DFT results

r2SCAN+SOC gives the (110) surface of AgInBi (F-43m) (7.2 Å film) a specific surface energy of 0.39 J/m2.